* amorphous HfO₂/monolayer WSe₂ stack, Hf atom (bonded to 7 O at 1.78 to 2.57 Å; 1.8 Å from the defect's centre; 2.4 Å into the amorphous HfO2 from the interface) at an O dangling bond (backed by one Hf) (charge -1; 1.0 Å into the amorphous HfO2 from the interface) in a stack: r2SCAN ΔSCF on HSE06+D3(BJ) geometries (remark: atoms' shifts narrowly missed their lab check; one small model of the interface; the frozen core made Hf's shifts 21% too large in test molecules) XPS binding-energy shift of Hf 4f from the same atom's defect-free value -1.28 eV
* HCOO adsorbed on the Ir (100) facet: rev-vdW-DF2 Bader charge on the adsorbate (net) -0.47 e, work function change upon adsorption at one adsorbate per 1.19 nm² -0.45 eV, highest-frequency harmonic mode of the adsorbate 2984 cm⁻¹
* the aqueous cleavage of the Ge-O bond of Ge(SiH3)3-OH (a cluster model of SiGe) by HF with H3O⁺, 3 further explicit waters, etchant at 1 mol/L, its parts already together, associative path: ωB97M-V/SMD//B3LYP-D4 (remark: this method missed its lab check; rough, as its top isn't a saddle) ΔE‡_elec(gas) contribution to ΔG‡ (25 °C) -66.8 kJ mol⁻¹, contribution of implicit solvation to the free energy of activation at 25 °C 29.8 kJ mol⁻¹, zero-point energy contribution to the Gibbs free energy of activation at 25 °C 12.0 kJ mol⁻¹, thermal enthalpy part of the Gibbs energy barrier at 25 °C 2.6 kJ mol⁻¹, entropic barrier −TΔS‡ at 25 °C 50.2 kJ mol⁻¹
* gas-phase oxidative addition Ir(EtCp)(CO) + CH3OH → IrH(CH3O)(EtCp)(CO): ωB97X-D3(BJ) Hirshfeld partial charge on the Ir atom of the first reactant 0.02 e, second reactant's reacting O–H bond length 0.96 Å, Mayer bond order (MBO) of the reactive O–H bond in the second reactant 0.98, q_Hirshfeld(O) in reactant 2 -0.26 e
* TiN(001)/a-Al₂O₃/TiN(001) stack with 5.2 extra O atoms per nm², N on O's site (1.9 Å into the amorphous Al2O3 from the electrode's outer plane; nearest its centre are N at 0.0 Å, Ti at 1.8 Å and Al at 1.8 Å) in a stack: PBEsol on r2SCAN geometries (remark: atoms' shifts narrowly missed their lab check; one small model of the interface; the stack has a lower, rebuilt form) initial-state Ti 2p BE with the defect minus that without it, for one atom 1.8 Å from the defect center -1.03 eV, initial-state Al 2p BE with the defect minus that without it, for one atom 1.8 Å from the defect center -0.41 eV, initial-state Al 2p BE with the defect minus that without it, for one atom 1.9 Å from the defect center -0.29 eV, initial-state O 1s BE with the defect minus that without it, for one atom 2.7 Å from the defect center -0.01 eV, mean initial-state O 1s core-electron binding energy shift (ΔCEBE) induced by the defect on 2 atoms lying 2.8 Å from its centre -0.06 eV, initial-state N 1s BE with the defect minus that without it, for one atom 2.8 Å from the defect center -0.10 eV
* amorphous In-Ga-Zn oxide (In:Ga:Zn = 10:1:1), In atom (bonded to 6 O; to 5 O without the defect; 3.48 Å from the defect) at an O vacancy with one H 2.3 Å away (charge -1; as H on metal; the missing O was bonded to 3 In; the metals nearest to the vacant site are In at 1.5 Å, In at 1.9 Å, In at 2.3 Å, In at 3.1 Å and In at 3.5 Å): r2SCAN meta-GGA (remark: such values missed their lab check, which had only other elements; a learned potential made the glass; it may ionize in a larger cell; metals trap two of the electrons, and in HSE06 such forms are almost never as stable as charge +1) ¹¹⁵In quadrupolar coupling constant C_Q 295 MHz, asymmetry parameter of the nuclear quadrupole interaction 0.76
* diamond cubic Si (Fd-3m), In on Si's site next to interstitial Cr, charge 0, spin 5/2, about C3v symmetry, nucleus: Cr with 9 Si at 2.50 to 2.81 Å and 1 In at 2.64 Å, part of the defect and with the most spin: HSE06 hybrid DFT (remark: not checked against measurements) eQV_zz/h at the ⁵³Cr nucleus 2.50 MHz, nuclear quadrupole coupling asymmetry η 0.00
* cubic boron arsenide, Si–H complex (Si_{As}–Hᵢ), charge 0, atom: B with 1 Si at 2.00 Å and 3 As at 2.06 to 2.08 Å, 2.0 Å from the defect: HSE06 ΔSCF on r2SCAN geometries (remark: such values missed their lab check, which had only other elements; one k-point can split like atoms by about 0.3 eV) ΔE_B(B 1s) relative to the perfect crystal -0.55 eV
* wurtzite aluminum nitride, Hf–Si complex (Hf_{Al}–Si_{Al}), charge 0: r2SCAN meta-GGA (remark: such values missed their lab check) defect-induced change in the 1s binding energy of one nitrogen atom 1.5 Å from the center of the defect (initial-state model, relative to the perfect crystal) 0.12 eV, initial-state N 1s core-level binding energy shift relative to the defect-free crystal for an atom 2.5 Å from the defect center (4th highest value among 4 inequivalent site types at that distance) -0.05 eV, initial-state N 1s core-level binding energy shift relative to pristine bulk for an atom 2.5 Å from the defect center (3rd highest value among 4 inequivalent site types at that distance) 0.08 eV, N 1s BE(defective) − BE(pristine), initial state only, single atom, 2nd highest value of 4 kinds of site at 2.5 Å from the defect centre 0.23 eV, initial-state N 1s core-level binding-energy shift relative to the perfect crystal (single atom 2.5 Å from the defect center, highest value among 4 inequivalent sites at that distance) 0.37 eV, defect-induced change in the 1s binding energy of one nitrogen atom 3.3 Å from the center of the defect (initial-state model, relative to the perfect crystal) 0.03 eV
* low quartz (silicon dioxide), As–Zr complex (As_{Si}–Zr_{Si}), in its lowest form at each charge: DD-r2SCAN (remark: not checked against measurements) minimum principal component of the elastic dipole tensor, charge state +1, Fermi level at the valence band maximum (positive for expansion) -2.5 eV, intermediate principal value of the force dipole tensor (elastic dipole, positive for dilation of the crystal) in the +1 charge state, E_F at the valence band top 4.4 eV, highest principal component of the elastic dipole tensor, P_max (charge state +1, Fermi level at the valence band maximum, positive for expansion of the host) 9.8 eV
* the aqueous cleavage of the Hf-N bond of HfF3-NHHf(OH)3 (a cluster model of the oxidised surface of a nitride of Hf) by acid hydrolysis with H3O⁺, 3 further explicit waters, etchant at 1 mol/L, hydrolysis: ωB97M-V/SMD//B3LYP-D4 (remark: this method missed its lab check; the metal has fewer neighbors than in many solids, so may react far more easily than its film; the metal may hold too few waters; ωB97M-V's barriers on metals are below measured ones; forms with a further bridge, which can be much lower, were left out) Gibbs free energy barrier at 25 °C (largest rise from the reactants or any preceding minimum) 74.3 kJ mol⁻¹, log10 of the Eyring rate constant per bond (s⁻¹) at 25 °C and 1 M etchant -0.2
* 6-layer stack of BN in Ab Ca Bc Ca Ab Bc stacking, sites lettered from the bottom, anions in capitals: DFT-LDA (remark: not checked against measurements; the LDA lacks long-range dispersion) interlayer binding energy E_b per interface 10.28 meV/Å^2